Within the Bethe-Salpeter equation (on r2SCAN's bands), K3RhH4F10 in P-1 is found to have a singlet–triplet exchange splitting of the lowest exciton of 608.1 meV, an Eb^BSE (lowest singlet exciton) of 4.860 eV and an energy of the first non-dark singlet exciton relative to the lowest singlet of 3915 meV.